Calculated properties

[HSE06 hybrid DFT] Ca2PtO4 (Cmmm), neutral O vacancy (4-fold site), 28-atom cell: calculated occupied-unoccupied gap = 1.855 eV
[PBEsol+D3(BJ)] K2CdSn (Cmcm), Bi substituting for Sn, 1 in 8: calculated occupied-unoccupied gap = 0.000 eV
[optB88-vdW] W2SSe3 (P3m1), Sb substituting for W (site 4 of 4), 1 in 12: calculated occupied-unoccupied gap = 0.000 eV
[mBEEF] ordered In0.875Ga0.125Sb (Pmm2), point defect v_Sb^{0} (site 2 of 6), 32-atom cell: calculated occupied-unoccupied gap = 0.000 eV
[HSE06 hybrid DFT] In3NP2 (I-4m2), point defect O_P, 1 in 10: calculated occupied-unoccupied gap = 0.000 eV
[HSE06 hybrid DFT] RbLiCrO4 (P31c), F substituting for O (5-fold site), 1 in 24 (remark: doubtful: the cell's symmetry or starting geometry may have kept it from a lower structure): calculated occupied-unoccupied gap = 2.564 eV
[DFT (PBEsol)] IrN2 (P21/c), point defect Si_Ir, 1 in 12 (remark: doubtful: the cell isn't fully relaxed): calculated occupied-unoccupied gap = 0.000 eV
[DFT-LDA] Sr2CdAsSb (Cmc21), Sn substituting for Sb, 1 in 6: calculated occupied-unoccupied gap = 0.000 eV
[r2SCAN meta-GGA] Ra2TeF2 (I4/mmm), point defect As_Te, 1 in 5 (remark: doubtful: the cell's symmetry or starting geometry may have kept it from a lower structure): calculated occupied-unoccupied gap = 0.000 eV
[MS-B86bl] Ga3Al3P5Sb (P3m1), point defect Al_Ga^{0} (site 2 of 3), 36-atom cell: calculated occupied-unoccupied gap = 0.044 eV
[revTPSS] NaGeP (P63mc), point defect v_P^{0}, 24-atom cell: calculated occupied-unoccupied gap = 0.000 eV
[HSE06+D3(BJ)] ordered InTe0.5Se0.5 (P-6m2), point defect Zn_In (next to 1 In and 3 Te), 1 in 16: calculated occupied-unoccupied gap = 0.000 eV
[r2SCAN meta-GGA] InAl3N3P (Pm): calculated occupied-unoccupied gap = 0.196 eV, calculated largest energy gap near the Fermi level = 0.219 eV
[HSE06 hybrid DFT] SnTe (Pnma), Al substituting for Sn, 1 in 16: calculated occupied-unoccupied gap = 0.000 eV
[HSE06 hybrid DFT] Mg3Cd5Se8 (Pm), As substituting for Se (site 6 of 6), 1 in 16: calculated occupied-unoccupied gap = 1.051 eV, total magnetization of the cell = 1 μB, largest local spin magnetic moment μ_spin = 0.313 μB
[rVV10] Sn2GeSSe5 (P3m1), point defect Al_Sn (site 1 of 2), 1 in 8 (remark: doubtful: it relaxed to a cell whose proportions differ from the given one's by over 8%): calculated occupied-unoccupied gap = 0.000 eV